{"formula": "Nb3Ir2SnO (niobium iridium tin oxide)", "sg": "Fd-3m, no. 227", "case": "(311) face", "xc": "r2SCAN meta-GGA", "surface formation energy [J m⁻²]": 1.88}
{"formula": "Sc6CoTe2 (scandium cobalt telluride)", "sg": "P-62m, no. 189", "case": "(11-20) face", "xc": "r²SCAN+rVV10", "surface formation energy [J m⁻²]": 1.09}
{"formula": "Li2CdTe2 (lithium cadmium telluride)", "sg": "P3m1, no. 156", "case": "(0001) face", "xc": "r²SCAN+rVV10", "remark": "may be polar", "surface formation energy [J m⁻²]": 0.46}
{"formula": "orthorhombic Ba2YCu3O7(001)", "xc": "r2SCAN meta-GGA", "surface formation energy [J m⁻²]": 0.77}
{"formula": "ZrGe7O16(101)", "sg": "P2, no. 3", "xc": "r2SCAN meta-GGA", "surface formation energy [J m⁻²]": 1.31}
{"formula": "NdFe2Si2", "sg": "I4/mmm", "case": "(105) surface", "xc": "r2SCAN meta-GGA", "surface formation energy [J m⁻²]": 1.66}
{"formula": "Zn2Ga2O5", "sg": "R3m", "case": "(01-12) surface", "xc": "r2SCAN meta-GGA", "remark": "may be polar", "surface formation energy [J m⁻²]": 1.20}
{"formula": "SrSnTe2 (strontium tin telluride)", "sg": "R-3m, no. 166", "case": "(10-14) face", "xc": "r²SCAN+rVV10", "surface formation energy [J m⁻²]": 0.36}
{"formula": "Cu2O3 (copper oxide)", "sg": "Fdd2, no. 43", "case": "(001) face", "xc": "r²SCAN+U+rVV10", "remark": "may be polar", "surface formation energy [J m⁻²]": 1.14}
{"formula": "Y2Co2BeSi", "sg": "C2/m", "case": "(10-1) surface", "xc": "r2SCAN meta-GGA", "surface formation energy [J m⁻²]": 1.28}
{"formula": "intermetallic BaCoGa6(102)", "sg": "P4/mmm, no. 123", "xc": "r2SCAN meta-GGA", "surface formation energy [J m⁻²]": 0.88}
{"formula": "Cu5Si (copper silicide)", "sg": "P-62m, no. 189", "case": "(11-20) face", "xc": "r2SCAN meta-GGA", "surface formation energy [J m⁻²]": 1.34}